Computed values

At the DFT (r2SCAN) level, a (0001)-oriented trigonal Ge$_3$B$_7$As$_3$N$_7$ surface [P3] shows a surface energy γ of 0.03 J m⁻². According to r2SCAN+rVV10, a (100)-oriented tetragonal Pr$_3$RhTe$_4$ surface [I$\bar{4}$2d] has a surface energy γ of 0.87 J m⁻². At the DFT (r2SCAN) level, a (110)-oriented orthorhombic zirconium diarsenide surface [Pnnm] shows a surface energy γ of 0.90 J m⁻². At the r2SCAN+rVV10 level, a (11$\bar{2}$3)-oriented hexagonal RaTiO$_3$ surface [P6$_3$/mmc] (remark: may be polar) shows a surface energy γ of 1.49 J m⁻². According to DFT (r2SCAN), a (0001)-oriented rocksaline MgWN$_2$ surface has a surface energy γ of 2.65 J m⁻². According to DFT (r2SCAN), a (111)-oriented L12 Fe$_3$Pt surface has a surface energy γ of 2.09 J m⁻². At the r2SCAN+rVV10 level, a (100)-oriented cubic Pb$_7$SnTe$_8$ surface [Fm$\bar{3}$m] shows a surface energy γ of 0.35 J m⁻². According to DFT (r2SCAN), the (0001) surface of AlNb3O6 [P6322] has a surface energy γ of 1.53 J m⁻². At the DFT (PBEsol) level, a (31$\bar{1}$)-oriented monoclinic Th$_2$Ta$_2$C$_3$ surface [C2/m] shows a surface energy γ of 1.43 J m⁻². At the DFT (r2SCAN) level, a (20$\bar{1}$)-oriented monoclinic Ta$_2$Co$_2$GeSi surface [P2$_1$/m] (treated as non-magnetic) shows a surface energy γ of 2.76 J m⁻². At the r2SCAN+rVV10 level, a (110)-oriented orthorhombic MgBe$_2$S$_3$ surface [Cmc2$_1$] shows a surface energy γ of 0.70 J m⁻². According to DFT (r2SCAN), a (001)-oriented orthorhombic V$_3$Ni$_{13}$Cu$_2$ surface [Cmmm] has a surface energy γ of 2.66 J m⁻². According to DFT (r2SCAN), a (213)-oriented tetragonal Mn$_5$SiB$_2$ surface [I4/mcm] has a surface energy γ of 2.32 J m⁻². At the DFT (r2SCAN) level, a (0001)-oriented hexagonal Ni$_3$Sn surface [P6$_3$/mmc] (treated as non-magnetic) shows a surface energy γ of 1.56 J m⁻². At the DFT (r2SCAN) level, a (10$\bar{1}$)-oriented monoclinic Sc$_6$SiSe$_5$ surface [C2/m] shows a surface energy γ of 0.62 J m⁻². At the DFT (r2SCAN) level, a (331)-oriented cubic LiPt$_2$Be surface [Fm$\bar{3}$m] shows a surface energy γ of 1.92 J m⁻². At the DFT (r2SCAN) level, a (100)-oriented monoclinic Pt$_3$Ga$_2$Si$_4$ surface [C2/m] shows a surface energy γ of 1.22 J m⁻². According to DFT (r2SCAN), a (101)-oriented orthorhombic LaPrNi$_8$Ru$_2$ surface [Pmm2] has a surface energy γ of 1.62 J m⁻². According to DFT (r2SCAN), a (210)-oriented cubic TiNiZn$_2$ surface [F$\bar{4}$3m] (treated as non-magnetic) has a surface energy γ of 1.94 J m⁻². According to DFT (r2SCAN), a (100)-oriented cubic KNa$_2$BiTe$_3$ surface [P2$_1$3] has a surface energy γ of 0.21 J m⁻². At the r2SCAN+rVV10 level, the (110) surface of VO2F [P2/c] shows a surface energy γ of 0.23 J m⁻². At the r2SCAN+rVV10 level, a (110)-oriented tetragonal RbGaTe$_2$ surface [I4/mcm] (remark: may be polar) shows a surface energy γ of 0.80 J m⁻². At the DFT (r2SCAN) level, a (011)-oriented orthorhombic ScTiCo$_2$Si$_2$ surface [Pmn2$_1$] shows a surface energy γ of 1.81 J m⁻². According to DFT (r2SCAN), a (010)-oriented orthorhombic Fe$_2$Pd$_7$ surface [Fmmm] has a surface energy γ of 1.56 J m⁻².